First-principles data

An ordered monolayer of the aminosilane C8H21NSi (O-H* + R-SiMe2(NMe2) → O-SiMe2R* + HNMe2, R = butyl) on hydroxylated rutile SnO2(110), with 4.7 terminal OH and 4.7 bridging OH per nm² was studied in r²SCAN+rVV10 on rev-vdW-DF2 geometries (remark: not checked against measurements; sensitive to the slab's thickness; a small difference, which magnifies errors), where its ΔE per added molecule (2.33 → 3.11 molecules/nm², ΔE < 0 favorable) equals 0.3 eV.
Within optB88-vdW on rev-vdW-DF2 geometries, an ordered monolayer of the silanetriol C6H8O3Si (O-H* + R-Si(OH)3 → O-Si(OH)2R* + H2O, R = phenyl) on hydroxylated (1̄11) surface of monoclinic ZrO₂, with 4.5 bridging OH per square nanometre (remark: not checked against measurements; the silanes aren't cross-linked; a small difference, which magnifies errors; at one density or more, includes a rearrangement of the surface; at one density or more, protons moved, so the layer isn't quite the equation's product) is found to have a ΔE per added molecule (2.25 → 4.51 molecules/nm², ΔE < 0 favorable) of -1.2 eV.